Calculated properties

We ran OFR2 on Ta on the Mo site in Co12Mo2TiW in P-6m2, #187 (1 in every 6 substituted) (remark: doubtful: it includes the strain energy of another functional's geometry) and found that its substitution energy is -0.7 eV. We ran MACE-MPA-0 (machine-learned potential) on C on the P site (site 2 of 2) in Al7As3P2Sb2 in R3m, #160 (1 in every 8 substituted) and found that its substitution energy is 2.2 eV. We ran MS1 on Mg on the Ti site (site 3 of 3) in Al2C2HfTi3 in P3m1, #156 (1 in every 12 substituted) and found that its substitution energy is 2.4 eV. We ran r2SCAN on Ru on the Ge site in Ge3Sc5 in P6_3/mcm, #193 (1 in every 12 substituted) and found that its substitution energy is 1.5 eV. When Ca substituting for Sr (next to 5 Ga and 2 Ge) in Sr4Ga3Ge in Pmm2 (1 in 16) is calculated with vdW-DF2, the substitution energy is 0.0 eV. We ran PET-OMat-S (machine-learned potential) on Zn on the Al site (next to 10 Al) in Al11LaMn in P-1, #2 (1 in every 22 substituted) and found that its substitution energy is -0.1 eV. When Zn on the Al site (next to 6 Al, 2 Fe and 4 La) in Al4FeLa in Pmma, #51 (1 in every 16 substituted) is calculated with optPBE-vdW (remark: doubtful: it includes the strain energy of another functional's geometry), the substitution energy is 0.6 eV. We ran r2SCAN on Sc substituting for Ca (next to 12 Au and 2 Ca) in Ca2Au3Bi in P6/mmm (1 in 12) and found that its substitution energy is 0.3 eV. When Cu on the Ni site (9-fold site) in As4Hf2Ni2Pt2Ti in Pm, #6 (1 in every 6 substituted) is calculated with MACE-MPA-0 (machine-learned potential), the substitution energy is 0.8 eV. When P on the Ge site (site 4 of 4) in Ge7Sn5 in P-4m2, #115 (1 in every 14 substituted) is calculated with MACE-MPA-0 (machine-learned potential), the substitution energy is 0.0 eV. When As on the N site in Ba4BrFN2 in R-3m, #166 (1 in every 8 substituted) is calculated with HSE06, the substitution energy is -0.7 eV. When In substituting for Ti in Rb2TiBr6 in Fm-3m (1 in 4) is calculated with MACE-MPA-0 (machine-learned potential), the substitution energy is 2.7 eV.